{"formula": "alpha-gallium(III) nitride", "case": "vacancy-fluorine pair (V_Ga–Fᵢ), charge +1, spin 3/2, about C3v symmetry, nucleus: Ga with 4 N at 1.92 to 1.94 Å, 1.92 Å from the atom with the most spin, mean of 6 alike", "xc": "r2SCAN on HSE06 geometries", "remark": "a state with opposed spins is lower; the ground state is unsure", "CQ(⁶⁹Ga) [MHz]": 9.35, "site spin magnetisation (Voronoi-cell integration) [electrons]": -0.007}
{"formula": "beta-gallia", "case": "nitrogen interstitial defect (Nᵢ), charge +2, spin 1/2, about C1 symmetry, nucleus: Ga with 6 O at 1.89 to 2.21 Å, 2.78 Å from the atom with the most spin", "xc": "HSE06", "CQ(⁶⁹Ga) [MHz]": 19.9, "electric field gradient asymmetry parameter": 0.41, "site spin magnetisation (Voronoi-cell integration) [electrons]": 0.005, "PAW-sphere s spin population of the atom [electrons]": 0.002, "spin-up minus spin-down p occupation in the atom's PAW sphere [electrons]": 0.002, "integrated d spin density inside the atomic PAW sphere [electrons]": 0.001}
{"formula": "InGaZnO₄ (indium gallium zinc oxide)", "sg": "P2/m", "case": "indium-site vacancy (VIn), Ga and Zn ordered in rows, charge -2, spin 1/2, on the In site with 6 O at a mean 2.19 Å, about Cs symmetry, nucleus: Ga with 5 O at 1.86 to 2.21 Å, 4.62 Å from the atom with the most spin, mean of 2 alike", "xc": "r2SCAN on HSE06 geometries", "CQ(⁶⁹Ga) [MHz]": -10.4, "site spin magnetisation (Voronoi-cell integration) [electrons]": 0.000}